compound & system & theory & result \\
\hline
product complex of the gas-phase protolysis TaCp(CO)4 + HCOOH → Ta(HCOO)(CO)4 + CpH & singlet & ωB97X-D3(BJ) & d(H–C) for the bond formed by the reaction 1.10 angstrom; bond order (Mayer) of the H–C bond formed on going from reactants to products 0.93 \\
the transition state of the gas-phase protolysis SiF(CH3)2(N(CH3)2) + HF → SiF2(CH3)(N(CH3)2) + CH4 & singlet path & ωB97X-D3(BJ) & d(H–C) of the forming bond 1.32 angstrom; Mayer bond order of the developing hydrogen–carbon bond 0.47 \\